Simulation summary

TiIr7 (Fm-3m, No. 225), +2% biaxial strain in the (001) plane, other dimensions held by GFN1-xTB (tight binding) -> energy difference ΔE with respect to the unstrained lattice 16.19 meV atom⁻¹, mean biaxial stress (tension positive) 8.057 GPa
Si2CN4 (Aea2, No. 41), -0.5% biaxial strain in the (001) plane by DFT-r2SCAN -> energy difference ΔE with respect to the unstrained lattice 0.852 meV atom⁻¹, mean biaxial stress (tension positive) -2.056 GPa
8H-SiC (P63mc), +3% uniaxial strain along [0001], other dimensions held by DFT-r2SCAN -> energy difference ΔE with respect to the unstrained lattice 15.87 meV atom⁻¹, uniaxial stress σ (positive in tension) 16.08 GPa
PbBrI (P21/m), +1% biaxial strain in the (100) plane by r²SCAN+rVV10 -> energy difference ΔE with respect to the unstrained lattice 0.652 meV atom⁻¹, mean biaxial stress (tension positive) 0.262 GPa
HgCd3O4 (Pmmm), +1.5% uniaxial strain along [010] by r²SCAN+D3(BJ)+SOC -> energy difference ΔE with respect to the unstrained lattice 0.970 meV atom⁻¹, uniaxial stress σ (positive in tension) 1.616 GPa
chalcopyrite CuInS2 (I-42d, No. 122), +1.5% biaxial strain in the (001) plane by DFT-PBEsol -> energy difference ΔE with respect to the unstrained lattice 2.020 meV atom⁻¹, mean biaxial stress (tension positive) 1.047 GPa
ordered Sr0.75Ca1.25As (C2, No. 5), +3.38% shear strain between [010] and [001] by DFT-r2SCAN -> energy difference ΔE with respect to the unstrained lattice 1.878 meV atom⁻¹, shear stress 0.757 GPa
HP3-SiS2, +1.6% biaxial strain in the (110) plane by DFT-PBEsol -> energy difference ΔE with respect to the unstrained lattice 1.733 meV atom⁻¹, mean biaxial stress (tension positive) 0.855 GPa
Pt4AgTiCu4 (Pmmm), -1.5% biaxial strain in the (100) plane by CHGNet 0.3.0 (machine-learned potential) -> energy difference ΔE with respect to the unstrained lattice 3.390 meV atom⁻¹, mean biaxial stress (tension positive) -2.356 GPa
Cu2CdSnSeTe3 (Cm, No. 8), +3% uniaxial strain along [010], other dimensions held by DFT-r2SCAN -> energy difference ΔE with respect to the unstrained lattice 6.553 meV atom⁻¹, uniaxial stress σ (positive in tension) 2.365 GPa
CdInGaSe2Te2 (C2, No. 5), +2.4% uniaxial strain along [001], other dimensions held by DFT-PBEsol -> energy difference ΔE with respect to the unstrained lattice 2.353 meV atom⁻¹, uniaxial stress σ (positive in tension) 1.020 GPa
Ge3Si2C (P3m1, No. 156), -1% biaxial strain in the (10-10) plane by SevenNet-0 (machine-learned potential) -> energy difference ΔE with respect to the unstrained lattice 1.524 meV atom⁻¹, mean biaxial stress (tension positive) -1.332 GPa
ordered Sn0.125Si0.875 (Cm, No. 8), +0.8% biaxial strain in the (001) plane by DFT-PBEsol -> energy difference ΔE with respect to the unstrained lattice 1.425 meV atom⁻¹, mean biaxial stress (tension positive) 1.311 GPa
4H-SnS2, +1.12% shear strain between [1-100] and [0001] by rev-vdW-DF2 -> energy difference ΔE with respect to the unstrained lattice 0.089 meV atom⁻¹, shear stress 0.111 GPa
cubic AlAs, +1.5% biaxial strain in the (001) plane, other dimensions held by GFN1-xTB (tight binding) -> energy difference ΔE with respect to the unstrained lattice 4.174 meV atom⁻¹, mean biaxial stress (tension positive) 1.990 GPa
B19 VPt (Pmma), +0.8% uniaxial strain along [010] by MEAM (force field) -> energy difference ΔE with respect to the unstrained lattice 1.733 meV atom⁻¹, uniaxial stress σ (positive in tension) 5.277 GPa
ordered Rb2S0.5Se0.5 (P4/mmm, No. 123), +1% biaxial strain in the (001) plane by PET-MAD-S 1.6+D3(BJ) (machine-learned potential) -> energy difference ΔE with respect to the unstrained lattice 0.804 meV atom⁻¹, mean biaxial stress (tension positive) 0.317 GPa
BN (F-43m, No. 216), +4.5% shear strain between [110] and [001] by DFT-r2SCAN -> energy difference ΔE with respect to the unstrained lattice 17.35 meV atom⁻¹, shear stress 20.93 GPa
ZrSi2CGe2 (Imm2, No. 44), +3% biaxial strain in the (100) plane by PET-OMat-S (machine-learned potential) -> energy difference ΔE with respect to the unstrained lattice 17.97 meV atom⁻¹, mean biaxial stress (tension positive) 4.917 GPa
δ-AuSn, +0.5% uniaxial strain along [11-20] by DFT-PBEsol (remark: doubtful: the k-mesh, or the interpolation on it, may be too coarse) -> energy difference ΔE with respect to the unstrained lattice 0.013 meV atom⁻¹, uniaxial stress σ (positive in tension) 0.117 GPa
BSi2P (I-42d), +2.4% uniaxial strain along [100], other dimensions held by DFT (LDA) -> energy difference ΔE with respect to the unstrained lattice 5.951 meV atom⁻¹, uniaxial stress σ (positive in tension) 5.346 GPa
Mg2AsP7 (P1), -2% biaxial strain in the (001) plane by r²SCAN+D3(BJ) -> energy difference ΔE with respect to the unstrained lattice 6.277 meV atom⁻¹, mean biaxial stress (tension positive) -2.608 GPa
ordered AlAs0.4Sb0.6 (R-3m, No. 166), -3% biaxial strain in the (11-20) plane, other dimensions held by PET-OMAD-S (machine-learned potential) -> energy difference ΔE with respect to the unstrained lattice 20.03 meV atom⁻¹, mean biaxial stress (tension positive) -5.740 GPa
RbNa2H3 (Immm), +1.5% uniaxial strain along [001] by DFT-r2SCAN -> energy difference ΔE with respect to the unstrained lattice 0.399 meV atom⁻¹, uniaxial stress σ (positive in tension) 0.458 GPa